Q: What does r2SCAN+rVV10 give for FrAgAt₂ (space group P4/nmm, no. 129)?
A: The formation energy ΔEcp relative to the most competing phases is 16 meV per atom.

Q: What does r2SCAN+U give for hexagonal FeInO₃?
A: The formation energy ΔEcp relative to the most competing phases is 12 meV per atom.

Q: What does r2SCAN+rVV10 give for LiOsO4 (space group C2/m)?
A: The formation energy ΔEcp relative to the most competing phases is 61 meV per atom.

Task: estimate the r2SCAN result for RbNaGa₂H₄ (space group P2₁/m, no. 11).
Answer: formation energy ΔEcp relative to the most competing phases 16 meV per atom